Computed values

r²SCAN+D3(BJ) run on TaAlSe4 (P2/m, no. 10) finished: computed electronic band gap = 0.00 eV
r²SCAN run on GaCu2PtSc4(10-10) surface (R-3m, no. 166), 4.0 Å slab finished: electronic density of states near the Fermi level (within about 0.2 eV) = 1.021 states/eV per atom